Calculated properties

B on Si's site next to Pt on Si's site in diamond cubic Si (Fd-3m) (charge 0, spin 1/2, about C3v symmetry, nucleus: Si with 4 Si at 2.35 to 2.37 Å, 6.14 Å from the atom with the most spin, mean of 3 alike) was studied in HSE06 hybrid DFT, where its Voronoi spin population of the atom equals 0.033 electrons, its l = 0 projected spin population in the atom's PAW sphere equals 0.003 electrons and its p contribution to the site's PAW-sphere spin magnetisation equals 0.013 electrons. The point defect Ru_Hf in baddeleyite-type hafnium oxide (charge -1, spin 1/2, about C1 symmetry, nucleus: Ru with 6 O at 1.99 to 2.23 Å, part of the defect and with the most spin) was studied in DD-PBE0 on HSE06 geometries, where its Voronoi spin population of the atom equals 0.860 electrons. The point defect F_O in hexagonal lanthanum oxide (charge 0, spin 1/2, on the O site with 6 La at a mean 2.73 Å, about C3v symmetry, nucleus: La with 7 O at 2.31 to 2.76 Å, 3.97 Å from the atom with the most spin, mean of 3 alike) was studied in DD-PBE0 on HSE06 geometries (remark: this charge is never the stable one; the defect's images may have set the spin's place), where its Voronoi spin population of the atom equals 0.005 electrons. H_i–H_i in sinoite (disilicon dinitride oxide) (charge +1, spin 1/2, about C1 symmetry, nucleus: Si with 1 O at 1.61 Å and 3 N at 1.70 to 1.82 Å, 3.35 Å from the atom with the most spin) was studied in r²SCAN on HSE06 geometries (remark: this charge is never the stable one), where its Voronoi spin population of the atom equals 0.001 electrons.